Simulation summary

According to PBE, an atomically thin sheet of 1T-germanium diiodide (2 ML) has an E_vac − E_VBM of 5.83 eV. According to SCAN, an atomically thin sheet of SrBiS2F has an E_vac − E_VBM of 5.32 eV. At the PBE level, SrCdGeTe4 (100) [P-42m] (12.6 Å thick film) shows an E_vac − E_VBM of 5.40 eV. At the HSE06 level, an atomically thin sheet of HfSnSeS3 shows an E_vac − E_VBM of 6.83 eV.